Computed values

| Compound | Symmetry | Case | Method | Remark | Result |
|---|---|---|---|---|---|
| gas-phase reaction AgCl(PEt3) → AgCl + PEt3 | - | - | r2SCAN-D4//PBE0-D3(BJ) | not checked against measurements | BDE at 298 K 208.6 kJ mol⁻¹ |
| the aqueous equilibrium [MoO2(H3SiO4)2(H2O)2] ⇌ [MoO2(H3SiO4)2(OH)]⁻ + H2O + H⁺ | - | ligand, in any protonation state: silicate | PBE0-D3(BJ)/SMD//B3LYP-D4 with no outer waters and a literature proton hydration energy | the same calculation in ωB97M-V/SMD missed its lab check; the method's mean absolute error on like measurements is 4.1 log units | acid dissociation constant (pKa) at 25 °C 3.4 |
| an extra Cu atom in porous organosilicate glass (SiCOH) with two methyl groups to three Si | - | charge +1, mean over cells' lowest sites | r2SCAN | this method missed its lab check; the glass is a bond-switching model | nearest-neighbor distance of Cu 1.87 Å |
| theta-Al2O3 | - | F–vacancy complex (FO–VO), ground-state structure at each charge state q | HSE06 | not checked against measurements | Ω_rel for q = -1 with E_F at the valence-band maximum 3.0 Å3; relaxation volume in charge state -1 with the Fermi level at the conduction band minimum -4.3 Å3; linear strain dependence of the formation energy under in-plane biaxial tension on (001), defect charge -1, Fermi level pinned at the valence band edge -120 meV/%; dE^f/dε under [100] uniaxial tension, charge state -1, E_F = E_V -20 meV/% |
| AlN | P6_3mc, no. 186 | (01-12) cleavage, wurtzite structure, a corrugated cut whose sides interlock by 0.61 Å, with N outermost on both sides | PBEsol on rescaled r2SCAN geometries | not checked against measurements; may depend on the slab's thickness; this cut was chosen for its relaxed work, and a flat one may break fewer bonds | unrelaxed work of separation (both surfaces combined) 8.76 J/m² |
| amorphous Al2O3 on SnO(001) | - | Sn atom (bonded to 4 O at 2.21 to 2.29 Å; 1.7 Å into the SnO from the interface) in a stack | HSE06 on HSE06+D3(BJ) geometries | one small model of the interface | ground-state IAO charge of Sn 0.93 e |
| H-covered Si(001)-2×1, strained by −3.0% in its plane | - | neutral Pb atom on Si's site, 2.22 nm² cell | RPBE//r2SCAN+rVV10 | r2SCAN+rVV10 missed its lab check | segregation energy from the ninth atomic layer to the sixth atomic layer (negative if favourable) -0.03 eV |
| AlF3 (amorphous) | - | reaction Al* + 3 F* + 2 HCOOH(g) → Al vacancy + AlF(HCOO)2(g) + 2 HF(g) at a top Al atom (originally bonded to 5 F), cell area 1.39 nm² | ωB97M-V//r2SCAN+rVV10 | r2SCAN+rVV10 missed its lab check on which materials etch; one site of one small amorphous model | net reaction energy per atom removed 3.98 eV |
| HBr on fluorinated bixbyite In2O3(111) (3.4 bridging F/nm²) | - | molecular adsorption, coverage 0.56 nm⁻² | ωB97M-V//r2SCAN+rVV10 | not checked against measurements; at best metastable, as a reacted form is lower in r2SCAN+rVV10 | adsorption energy (negative if bound) -0.51 eV |
| bond scission in a free Ni(CO)3 molecule to form Ni(CO)2 and CO | - | - | r2SCAN-D4//ωB97X-D3(BJ) | not checked against measurements | 0 K bond dissociation energy 1.71 eV |
| SiO2 on Si(001) (model 2) | - | Si atom (bonded to 1 H at 1.49 Å, 1 O at 1.64 Å and 2 Si at 2.32 to 2.47 Å; bonded to the added H; 1.5 Å into the Si from the interface) at interstitial H (charge 0; spin moment 1 μB; 1.9 Å into the Si from the interface) in a stack | r2SCAN ΔSCF on HSE06 geometries | atoms' shifts narrowly missed their lab check; one small model of the interface; the mean of any spin-split line; the frozen core made Si's shifts 12% too large in test molecules | Si 2p core-level shift relative to the mean binding energy inside defect-free Si 1.11 eV |
| AlCl2⁺ + SH + 2e⁻ channel in electron ionization of gas-phase AlCl2(SH) | - | - | ωB97M-V//ωB97X-D3(BJ) | not checked against measurements | thermochemical threshold E_th(0 K) 11.77 eV |
| alpha-quartz SiO2(0001) bearing 9.7 geminal silanol groups per square nanometer | - | surface O atom (bonded to H and Si, and to Al of the adsorbate; donating an H bond to O; level with the adsorbate-free surface's top heavy atom) beside intact adsorbed AlMe2(OiPr), at a coverage of 0.70/nm² | r2SCAN+rVV10 | - | bond length d(O-H) 1.01 Å; bond length d(O-Si) 1.65 Å; O–Al(ads) bond length 1.95 Å; hydrogen-bond distance from the donated H to the O acceptor 1.61 Å |
| the reaction O2* → 2 O* on Ru(0001) precovered with 1.9 (Cp) per nm² | - | 1.59 nm² cell | harmonic transition-state theory on optB88-vdW//rev-vdW-DF2 | the same calculation in rev-vdW-DF2 missed its lab check on clean surfaces' barriers; an adsorbed state may be short-lived; the saddle is mainly another motion than the bond's breaking | log10 of the forward rate coefficient in s⁻¹ at 200 °C 10.6; log10 of the forward rate coefficient in s⁻¹ at 300 °C 10.9; log10 of the forward rate coefficient in s⁻¹ at 400 °C 11.1 |
| clean Si0.75Ge0.25(001)-2×1 | - | reaction BH3(g) → BH2* + H* (dissociative adsorption) at the two atoms of one dimer (bare Si and bare Si), 2.41 nm² cell | HSE06-D3(BJ)//r2SCAN+rVV10 | not checked against measurements; one random arrangement of the alloy | energy of adsorption before reaction, with negative values for bound states -2.12 eV; reaction energy relative to the separated reactants -2.03 eV |
| gas-phase ion-pair formation e⁻ + GeCl3(acac) → GeCl3⁻ + acac⁺ (rearranged) + e⁻ | - | acac: acetylacetonato | PBE0-D3(BJ)//ωB97X-D3(BJ) | not checked against measurements | thermochemical threshold E_th(0 K) 7.49 eV |